Calculated properties

crystal	space group	system	method	result
TaMoSi$_{2}$As$_{2}$	P4mm, #99	-	DFT (PBEsol)	average DOS within approximately ±0.2 eV of the Fermi level 0.398 states/eV per atom; G$_{H}$ 110.2 GPa; isotropic Young's modulus in the Voigt–Reuss–Hill (VRH) scheme 273.9 GPa; elastic stiffness constant C$_{11}$ 279.1 GPa; elastic stiffness constant C$_{12}$ 134.9 GPa; elastic stiffness constant C$_{13}$ 108.1 GPa
NbPdGe	P63mc	on the lattice of HfPdGe	MVS	average DOS within approximately ±0.2 eV of the Fermi level 0.946 states/eV per atom
RuCo$_{2}$Ag	P3m1, #156	pressurized to 3 GPa	OFR2	average DOS within approximately ±0.2 eV of the Fermi level 0.869 states/eV per atom; mean Fermi speed 3.278 10⁵ m/s; spin polarization near the Fermi level -9.72 %; highest spin magnetic moment among all atomic sites 1.746 Bohr magnetons
ZrAu$_{5}$Sb	P4/mmm, #123	constrained to the ZrPt$_{5}$Sb lattice	DFT (PBEsol)	average DOS within approximately ±0.2 eV of the Fermi level 0.461 states/eV per atom
Ga$_{2}$Al$_{2}$PBi$_{3}$	R3m, #160	-	HSE12s	average DOS within approximately ±0.2 eV of the Fermi level 0.052 states/eV per atom
CaCo$_{3}$ZnAl	P2/m, #10	-	r2SCAN meta-GGA	average DOS within approximately ±0.2 eV of the Fermi level 0.656 states/eV per atom; spin polarization near the Fermi level -28.43 %; highest spin magnetic moment among all atomic sites 1.720 Bohr magnetons
BaRhZn$_{2}$	R3m, #160	-	r2SCAN meta-GGA	average DOS within approximately ±0.2 eV of the Fermi level 0.476 states/eV per atom; mean Fermi speed 4.289 10⁵ m/s; Drude ħω_p (rms average over x, y and z) 3.611 eV; ab-plane unscreened plasma frequency 4.143 eV; Drude plasma energy ħω_p along the c axis 2.192 eV; (ρλ)_avg over directions 21.91 10⁻¹⁶ Ω m²
rocksalt HfN	Fm-3m, #225	uniaxial strain ∥ [111]: +2.4%, transverse dimensions constant	LDA (VWN)	average DOS within approximately ±0.2 eV of the Fermi level 0.314 states/eV per atom; mean Fermi speed 10.49 10⁵ m/s
Pt$_{2}$CoAl$_{3}$	P4/mmm, #123	-	r2SCAN+SOC	average DOS within approximately ±0.2 eV of the Fermi level 0.442 states/eV per atom
NiCu3In2	P-3m1	+2.4% biaxial strain in the (10-10) plane	HSE06 hybrid DFT	average DOS within approximately ±0.2 eV of the Fermi level 0.255 states/eV per atom; mean in-plane stress σ$_{∥}$ (positive = tensile) 2.606 GPa
Ag3BiSe4	C2/m	-	HSE06 hybrid DFT	average DOS within approximately ±0.2 eV of the Fermi level 0.290 states/eV per atom
B11 TiCu	-	(110)-plane biaxial strain: +3%, cell clamped out of plane	r2SCAN+D3(BJ)	average DOS within approximately ±0.2 eV of the Fermi level 0.599 states/eV per atom; mean Fermi speed 3.853 10⁵ m/s; energy difference ΔE with respect to the unstrained lattice 25.85 meV/atom; mean in-plane stress σ$_{∥}$ (positive = tensile) 9.252 GPa
ZnZr$_{3}$N$_{4}$	I4/mmm, #139	-	HSE06 hybrid DFT	average DOS within approximately ±0.2 eV of the Fermi level 0.205 states/eV per atom
MgIr$_{2}$Sn$_{2}$	P-3m1, #164	-1.5% equibiaxial strain in (11-20)	HISS+SOC	average DOS within approximately ±0.2 eV of the Fermi level 0.324 states/eV per atom; energy difference ΔE with respect to the unstrained lattice 8.046 meV/atom; mean in-plane stress σ$_{∥}$ (positive = tensile) -4.801 GPa
marcasite-type RuN$_{2}$	-	-	HSE12s	average DOS within approximately ±0.2 eV of the Fermi level 0.212 states/eV per atom
CrB$_{4}$	Immm, #71	(001)-plane biaxial strain: +1.6%, cell clamped out of plane	DFT-LDA	average DOS within approximately ±0.2 eV of the Fermi level 0.134 states/eV per atom
ZrNiAl-type LaPdSn	-	uniaxial strain ∥ [11-20]: +4.5%, transverse dimensions constant	DFT-LDA	average DOS within approximately ±0.2 eV of the Fermi level 0.324 states/eV per atom
Hf$_{3}$TaCN$_{3}$	Pmmm, #47	-	AM05	average DOS within approximately ±0.2 eV of the Fermi level 0.309 states/eV per atom
MgZr2Rh	P4mm	+1% uniaxial strain along [110]	HSE06 hybrid DFT	average DOS within approximately ±0.2 eV of the Fermi level 0.378 states/eV per atom; mean Fermi speed 4.913 10⁵ m/s; energy difference ΔE with respect to the unstrained lattice 0.886 meV/atom; longitudinal stress in uniaxial tension (+) or compression (−) 1.327 GPa
FeTaF6	Fm-3m	-	r2SCAN meta-GGA	average DOS within approximately ±0.2 eV of the Fermi level 0.616 states/eV per atom; spin polarization near the Fermi level -100 %; highest spin magnetic moment among all atomic sites 3.471 Bohr magnetons
TiAu$_{5}$	Cmmm, #65	-	HSE06 hybrid DFT	average DOS within approximately ±0.2 eV of the Fermi level 0.327 states/eV per atom; spin polarization near the Fermi level 5.02 %; highest spin magnetic moment among all atomic sites 0.976 Bohr magnetons
ZnInSn	P4/nmm	-	DFT (PBEsol)	average DOS within approximately ±0.2 eV of the Fermi level 0.398 states/eV per atom
TiNbZn$_{4}$	F-43m, #216	-	r2SCAN meta-GGA	average DOS within approximately ±0.2 eV of the Fermi level 1.008 states/eV per atom
LaAuZnGa$_{2}$	I-4m2, #119	-	OFR2	average DOS within approximately ±0.2 eV of the Fermi level 0.365 states/eV per atom